First-principles data

Compound  System  Theory  Remark  Quadrupole coupling C_Q of ¹⁷O [MHz]
a-InGaZnO4 obtained at a quenching rate of 270 K ps⁻¹  O atom (bonded to 2 In and 1 Ga; 2.80 Å from the defect) at an O vacancy holding one H (charge -1; as H on metal; the missing O was bonded to 2 In and 1 Ga; nearest metals In at 1.8 Å, Ga at 2.1 Å, In at 2.4 Å, In at 3.5 Å and Ga at 3.5 Å)  LAK on r²SCAN geometries  such values missed their lab check; a learned potential made the glass; it may ionize in a larger cell; metals trap two of the electrons, and in HSE06 such forms are almost never as stable as charge +1  5.46